Calculated properties

IrNi3Ag6Al2 (space group No. 156) by HSE06 -> DOS within ~0.4 eV of EF 0.344 states/eV per atom
Ni2GaSnAl (space group No. 10) by r2SCAN+rVV10 -> DOS within ~0.4 eV of EF 0.232 states/eV per atom
Hf4TiNbN6 (space group No. 156), applied [0001]–[1-100] shear of +1.8% by r2SCAN -> DOS within ~0.4 eV of EF 0.324 states/eV per atom, strain-induced change in total energy 2.423 meV/atom, shear stress component 3.904 GPa
CrRuIrGa (space group No. 160), uniaxial [1-100] strain of +2% by PBEsol (remark: doubtful: the average over energy may be far from the value at the Fermi level itself, and can even change the other way) -> DOS within ~0.4 eV of EF 0.531 states/eV per atom
Ta2Nb2Cr6CoNi (space group No. 10) by LDA -> DOS within ~0.4 eV of EF 1.271 states/eV per atom
ordered Si1.5Ge0.5C (space group No. 21), pressurized to 3 GPa by r2SCAN -> DOS within ~0.4 eV of EF 0.076 states/eV per atom
TaWMo2S8 (space group No. 8) by rev-vdW-DF2 -> DOS within ~0.4 eV of EF 0.280 states/eV per atom
Hf3RuCo2 (space group No. 164) by r2SCAN -> DOS within ~0.4 eV of EF 0.425 states/eV per atom, spin polarisation in the vicinity of the Fermi level 57.25 %, maximum spin magnetic moment on a single atom 1.407 μ_B